DFT results

According to DFT-LDA, a (110)-oriented surface of half-Heusler PtTiGe (space group No. 216) (4.2 Å thick film) has an average distance from each atom to its closest neighbor of 2.432 Å, a vertical distance between the film's topmost and bottommost nuclei of 2.234 Å and a shortest nearest-neighbor distance of 2.375 Å.
At the DFT (PBEsol) level, NbTa5N3 (space group No. 8) shows a DOS within ~0.4 eV of EF of 0.372 states/eV per atom.
According to PBE+SOC, a (11-20)-oriented surface of WC-type niobium(III) nitride (space group No. 187) (7.3 Å thick film) has a vacuum work function of 3.68 eV. Experiment gives NbN (phase not stated) a work function of 3.92 eV.
At the DFT (PBE) level, a neutral N vacancy (site 4 of 4) in Zn2SnGeN4 (space group Pc) (32-atom cell, from the pure elements) shows a ΔEf of 1.85 eV.
At the r2SCAN meta-GGA level, a neutral P vacancy in In3PAsSb (space group Imm2) (30-atom cell) shows a mean outward displacement of first-shell atoms from the defect site of -0.278 Å and a maximum atomic displacement in the host lattice of 0.534 Å.
At the rev-vdW-DF2 level, a (001) film of Rb2CaH4 (about 15 Å thick, with Br for the outermost H) shows an electron affinity (EA) of 2.43 eV.
At the DFT-LDA level, a neutral missing magnesium atom (6-fold site) in TiZrMg4O8 (space group No. 12) (28-site supercell) shows a total spin magnetic moment of the cell of 2 Bohr magnetons and a largest atomic spin magnetic moment of 0.560 Bohr magnetons.
According to PBE+D3(BJ), a 2D sheet of MoWTe4 (space group No. 31) (2-layer slab) has an average distance from each atom to its closest neighbor of 2.734 Å, a z_max − z_min of the atomic positions of 10.95 Å and an average spacing between neighboring layers of 6.804 Å.
According to DFT (PBEsol), a germanium substitutional on aluminum in AlAgCs2Cl6 (space group No. 225) (1 of 4 replaced) (remark: doubtful) has a total spin magnetic moment of the cell of 0.236 Bohr magnetons and a largest atomic spin magnetic moment of 0.039 Bohr magnetons.
At the DFT (PBEsol) level, K substituting for Ba in cubic BaSnO3 (space group Pm-3m) (1 in 7) shows a substitution energy of 4.36 eV.
At the DFT (PBEsol) level, SnGeSi4O12 (space group No. 5) shows a ρ_calc of 3.366 g/cm³, an average distance from each atom to its closest neighbor of 1.652 Å, a unit cell dimension a of 8.878 Å, a unit-cell parameter b of 4.904 Å, a c-axis lattice parameter of 11.23 Å and an angle β between the conventional lattice vectors a and c of 90.58 degrees.
At the r2SCAN meta-GGA level, a neutral missing oxygen atom (site 3 of 4) in NiLiP2O7 (space group No. 5) (33-site supercell) shows a DOS within ~0.4 eV of EF of 0.147 states/eV per atom, a spin polarisation in the vicinity of the Fermi level of -34.51 %, a total spin magnetic moment of the cell of 5.001 Bohr magnetons and a largest atomic spin magnetic moment of 1.610 Bohr magnetons.
According to DFT (PBEsol), a neutral missing magnesium atom in Ga2MgGeN4 (space group No. 82) (40-site supercell) has a total spin magnetic moment of the cell of 2 Bohr magnetons and a largest atomic spin magnetic moment of 0.281 Bohr magnetons.
At the revPBE level, a neutral palladium self-interstitial in CdPd2La2 (space group No. 127) (30-site supercell) shows a DOS within ~0.4 eV of EF of 0.601 states/eV per atom.
At the DFT (PBE) level, a (11-20)-oriented surface of SiGe (space group No. 187) (11.7-Å-thick slab passivated with hydrogen) (remark: doubtful: it includes the strain energy of another functional's geometry) shows a surface energy referenced to the bulk and molecular H2 of 0.249 J/m2.
According to DFT-LDA, NiFeB2 (space group No. 119) has a DOS within ~0.4 eV of EF of 0.557 states/eV per atom, a spin polarisation in the vicinity of the Fermi level of -40.66 % and a largest atomic spin magnetic moment of 1.075 Bohr magnetons.